First-principles data

| Crystal | Theory | Remark | Sc–C distance in the transition state, breaking bond [angstrom] | TS C···H distance (bond formation) [angstrom] | Imaginary frequency of the transition state (magnitude, rigid slab) [1/cm] | q_ads(TS), net Bader charge [e] | ΔZPE‡ (forward) [eV] |
|---|---|---|---|---|---|---|---|
| surface reaction Sc(CH₃CH(CH₂)CH₃)I2(ads) + H(ads) → ScI₂(ads) + CH₃CH(CH₃)CH₃(ads) on Al/Sc-terminated Al₃Sc(111) | rev-vdW-DF2 | the saddle is only one stage's, and another may be higher; DFT didn't follow the whole path | 2.28 | 1.66 | 980 | -0.65 | -0.01 |